* Be2ZnCdSi4P8 (No. 5): HSE (remark: doubtful: it includes the strain energy of another functional's geometry) energy of mixing from BeZnSi2P4 and BeCdSi2P4 in the Ama2 structure -0.507 meV/atom